TASK gives substitutional Cu on an In site near the amorphous HfO₂/amorphous In₃GaZn₂O₈ interface (distance to interface 2 = 0.6 Å, in a-In₃GaZn₂O₈, O coordination number 6) (remark: one site in one model; one charge is only metastable; the glass itself may hold the carrier; includes a wider rearrangement of the stack; involves a charge at which the stack's own anions bond to each other; not converged with the cell's size) a trap energy ET − EV for the +1/0 transition, with respect to the a-In₃GaZn₂O₈ valence band of -0.99 eV.